Computed values

Compound & System & Theory & Remark & Thermochemical onset at 0 K [eV] \\
\hline
gas-phase electron-impact dissociative ionization Ga(O$_{2}$CH) + e⁻ → O$_{2}$CH⁺ (rearranged) + Ga + 2e⁻ & - & r2SCAN-D4//ωB97X-D3(BJ) & not checked against measurements & 12.34 \\
gas-phase dissociative ionization e⁻ + InMe2(AsH3) → InMe2⁺ + AsH3 + 2 e⁻ & - & PBE0-D3(BJ)//ωB97X-D3(BJ) & not checked against measurements & 6.02 \\
CCl$_{2}$Br⁻ + H dissociation channel of electron attachment to an isolated CHCl$_{2}$Br molecule & - & CCSD(T)//ωB97X-D3(BJ) & not checked against measurements & 1.79 \\
process CH$_{2}$Cl(g) + e⁻ → CH$_{2}$(g) + Cl⁺(g) + 2e⁻ & - & ωB97M-V//ωB97X-D3(BJ) & not checked against measurements & 17.09 \\
gas-phase dissociative electron attachment e⁻ + BMe(OEt) → B(OEt) + CH3⁻ & - & r2SCAN-D4//ωB97X-D3(BJ) & not checked against measurements & 2.68 \\
the gas-phase dissociative ionization e⁻ + ZnClI → ZnI⁺ + Cl + 2 e⁻ & - & CCSD(T)//ωB97X-D3(BJ) & not checked against measurements & 12.64 \\
the gas-phase ion-pair formation e⁻ + MoCl4(OiPr) → MoCl3(OiPr)⁺ + Cl⁻ + e⁻ & - & PBE0-D3(BJ)//ωB97X-D3(BJ) & not checked against measurements & 6.72 \\
process CHF$_{2}$O(g) + e⁻ → HCOF(g) + F⁺(g) + 2e⁻ & parent molecule: difluoromethoxy radical & r2SCAN-D4//ωB97X-D3(BJ) & not checked against measurements & 18.84 \\
gas-phase ion-pair formation e⁻ + BHMe2 → BMe2⁺ + H⁻ + e⁻ & - & B2GP-PLYP-D3(BJ)//ωB97X-D3(BJ) & not checked against measurements & 9.83 \\
the gas-phase dissociative electron attachment e⁻ + TaCl5(PH3) → TaCl5⁻ + PH3 & - & B2GP-PLYP-D3(BJ)//ωB97X-D3(BJ) & not checked against measurements & -1.69 \\
the gas-phase dissociative ionization e⁻ + iPr → CH3CH + CH3⁺ + 2 e⁻ & parent molecule: isopropyl radical & r2SCAN-D4//ωB97X-D3(BJ) & not checked against measurements; a ground state's spin is unsure & 14.08 \\
the gas-phase dissociative electron attachment e⁻ + SiH2(OEt) → SiH(OEt)⁻ + H & - & r2SCAN-D4//ωB97X-D3(BJ) & not checked against measurements & 1.96 \\
the gas-phase dissociative ionization e⁻ + GaMe2(OAc) → GaMe2 + OAc⁺ (rearranged) + 2 e⁻ & - & PBE0-D3(BJ)//ωB97X-D3(BJ) & not checked against measurements & 12.66 \\
electron-impact ion-pair formation of Au⁺ and H⁻ from gas-phase AuH & - & PBE0-D3(BJ)//ωB97X-D3(BJ) & not checked against measurements & 11.64 \\
gas-phase dissociative ionization e⁻ + c-C4HF7 → C4HF6⁺ (SMILES F[C]1C(F)C(F)(F)C1(F)F) + F + 2 e⁻ & parent molecule: heptafluorocyclobutane & PBE0-D3(BJ)//ωB97X-D3(BJ) & - & 14.26 \\
gas-phase dissociative electron attachment e⁻ + SiH3(OtBu) → SiH3⁻ + OtBu & - & PBE0-D3(BJ)//ωB97X-D3(BJ) & not checked against measurements & 3.15 \\
reaction Rh(NH$_{2}$)$_{3}$(g) + e⁻ → Rh(NH$_{2}$)$_{2}$⁻(g) + NH$_{2}$(g) & - & ωB97M-V//ωB97X-D3(BJ) & not checked against measurements; a ground state's spin is unsure & 1.44 \\
gas-phase dissociative electron attachment e⁻ + EtOH → CH2OH + CH3⁻ & parent molecule: ethanol & CCSD(T)//ωB97X-D3(BJ) & not checked against measurements & 3.62 \\
gas-phase dissociative electron attachment e⁻ + TiCl(NMe2)2 → Ti(NMe2)2⁻ + Cl & - & PBE0-D3(BJ)//ωB97X-D3(BJ) & not checked against measurements & 4.81 \\
gas-phase dissociative ionization e⁻ + Ta(SiMe3)Cl4 → TaCl4 + SiMe3⁺ + 2 e⁻ & - & B2GP-PLYP-D3(BJ)//ωB97X-D3(BJ) & not checked against measurements & 8.46 \\
the gas-phase dissociative electron attachment e⁻ + Se(SiMe3)Cl → Se(SiMe3)⁻ + Cl & - & PBE0-D3(BJ)//ωB97X-D3(BJ) & not checked against measurements & 0.30 \\
EI fragmentation (SiCl$_{3}$)$_{2}$O + e⁻ → [SiCl$_{3}$]⁺ + SiCl$_{3}$O + 2e⁻ (gas phase) & parent molecule: hexachlorodisiloxane & B2GP-PLYP-D3(BJ)//ωB97X-D3(BJ) & not checked against measurements & 13.80 \\
SH⁻ + AlH fragmentation channel in DEA to gaseous AlH(SH) & - & r2SCAN-D4//ωB97X-D3(BJ) & not checked against measurements & 0.72 \\
the gas-phase dissociative electron attachment e⁻ + SiHMe(OEt) → SiMe(OEt)⁻ + H & - & PBE0-D3(BJ)//ωB97X-D3(BJ) & not checked against measurements & 2.13 \\
the gas-phase dissociative ionization e⁻ + SiI(OMe)2 → SiI(OMe) + OCH3⁺ (rearranged) + 2 e⁻ & - & PBE0-D3(BJ)//ωB97X-D3(BJ) & not checked against measurements & 10.25 \\
process IrH2Cl2(g) + e⁻ → IrHCl2(g) + H⁺(g) + 2e⁻ & - & B2GP-PLYP-D3(BJ)//ωB97X-D3(BJ) & not checked against measurements & 16.29 \\
the gas-phase dissociative electron attachment e⁻ + WBr2 → WBr⁻ + Br & - & ωB97M-V//ωB97X-D3(BJ) & not checked against measurements; includes a large, rough spin-orbit shift; a ground state's spin is unsure & 2.11 \\
the gas-phase dissociative ionization e⁻ + ZrF4(NHMe2) → ZrF3(NHMe2) + F⁺ + 2 e⁻ & - & B2GP-PLYP-D3(BJ)//ωB97X-D3(BJ) & not checked against measurements & 24.15 \\
gas-phase dissociative electron attachment e⁻ + ZrPhCl3 → ZrPhCl2 + Cl⁻ & - & PBE0-D3(BJ)//ωB97X-D3(BJ) & not checked against measurements & 1.53 \\
the gas-phase dissociative ionization e⁻ + AlMe2(acac) → AlMe(acac)⁺ + CH3 + 2 e⁻ & acac: acetylacetonato & B2GP-PLYP-D3(BJ)//ωB97X-D3(BJ) & not checked against measurements & 8.54 \\
ionizing electron–MoH(CO) collision in the gas phase that yields the MoH cation, a neutral CO fragment and 2 free electrons & - & ωB97M-V//ωB97X-D3(BJ) & not checked against measurements & 8.33 \\
process MoF$_{4}$(g) + e⁻ → MoF$_{3}$(g) + F⁺(g) + 2e⁻ & - & CCSD(T)//ωB97X-D3(BJ) & not checked against measurements & 21.78 \\